Within ωB97M-V/SMD//B3LYP-D4 with 12 explicit outer waters, the deprotonation of [Sn(C₃H₂O₄)(OH)₂(H₂O)₂] to [Sn(C₃H₂O₄)(OH)₃(H₂O)]⁻ and H⁺ in aqueous solution (ligand, in any protonation state: malonate) (remark: this method missed its lab check; the method's mean absolute error on like measurements is 1.6 log units) is found to have an acid ionization constant (pK_a) at 25 °C of 3.9 and a ΔG°_rxn(25 °C) of 22.4 kJ/mol.
Within HSE06 on r2SCAN geometries, an O atom (bonded to 2 In and 2 Zn at 1.92 to 2.41 Å) in amorphous indium gallium zinc oxide with an atomic ratio of In:Ga:Zn = 2:1:3 (defect-free, quenched sample 3) (remark: such values missed their lab check; a learned potential made the glass) is found to have a C_Q (e²qQ/h) of ¹⁷O of -4.27 MHz.